{"formula": "amorphous InGaZnO4 of low density (5.24 g/cm³)", "case": "Ga atom (with a share of the trapped electrons; neighbours O at 1.85, 1.96 and 2.06 Å; nearest metal Zn at 2.41 Å; 1.71 Å from the defect) at an O vacancy (charge 0; the missing O was bonded to 2 Ga and 1 Zn; nearest metals Ga at 1.7 Å, Ga at 1.8 Å, Zn at 1.9 Å, Zn at 2.9 Å and Zn at 3.6 Å)", "xc": "DFT-r2SCAN", "remark": "not checked against measurements; a learned potential made the glass; with the core hole its sign may differ", "initial-state ΔBE(Ga 1s) vs. the Ga mean in the defect-free film [eV]": 0.03, "defect-induced initial-state shift in the Ga 1s binding energy of the same atom [eV]": -0.03}